| crystal | symmetry | case | theory | remark | highest zone-center phonon frequency [cm-1] | experiment |
|---|---|---|---|---|---|---|
| In2B5N4As3 | No. 8 | - | r2SCAN | without LO-TO splitting | 1202 | - |
| SnPbSi2CGe3 | No. 8 | - | HSE06 | without LO-TO splitting | 680 | - |
| rutile (TiO2) | - | - | LDA+U | without LO-TO splitting | 814 | highest zone-centre phonon = 826 cm⁻¹ (rutile, B2g, highest Raman-active mode) |
| Li2TaBiO6 | R3 | - | PBEsol | without LO-TO splitting | 770 | - |
| VIr2Rh | No. 123 | +2% biaxial strain in the (110) plane | PBEsol | without LO-TO splitting | 204 | - |
| LaScCu2O2Te2 | No. 99 | - | HSE06 | without LO-TO splitting | 456 | - |
| ScIr2Ga2 | No. 139 | - | HSE06 | without LO-TO splitting | 301 | - |
| RuWO4 | I41md | - | r2SCAN | without LO-TO splitting | 875 | - |
| RuGe2 | C2/m | -1% uniaxial strain along [100] | PET-MAD-S 1.6 (machine-learned potential) | without LO-TO splitting | 321 | - |
| RaMgAsH | No. 156 | - | HSE06 | without LO-TO splitting | 1018 | - |
| FeB2 | No. 191 | - | PET-OMat-S (machine-learned potential) | without LO-TO splitting | 826 | - |
| CdZn4Se4Te | No. 44 | at 1.5 GPa | PBEsol | without LO-TO splitting | 233 | - |
| Ca2PtGaO6 | No. 148 | at 12 GPa | MACE-MPA-0 (machine-learned potential) | without LO-TO splitting | 731 | - |
| ordered SrSe0.5Te0.5 | No. 123 | - | PBEsol | without LO-TO splitting | 154 | - |
| RbMgBiCl6 | P312 | - | PET-OMAD-S (machine-learned potential) | without LO-TO splitting | 282 | - |
| Ti3IrRh2 | P4/mmm | - | HSE06 | without LO-TO splitting | 307 | - |